Calculated properties

1. Y2Te3 (P-4m2, No. 115): optB86b-vdW cell volume per atom 31.0 Å³/atom
2. Co2MnAl(110) slab (Fm-3m, No. 225): DFT-r2SCAN E_vac − E_F 4.73 eV
3. Li5Sc4TiIr4InSn5 (I-4, No. 82): DFT-r2SCAN E_f -0.71 eV per atom
4. Pb2Dy2O7 (Fd-3m, No. 227): HSE06 with spin-orbit coupling where it matters, at 300 K (remark: without spin-orbit coupling) HSE06 density-of-states hole mass m_dh 5.55 m0